PBEsol gives ordered Na0.5Li0.5Ta0.5Nb0.5S3 (space group R3) a Li2TaNbS6–Na2TaNbS6 mixing energy (R3 endmembers as reference) of 8.575 meV atom⁻¹.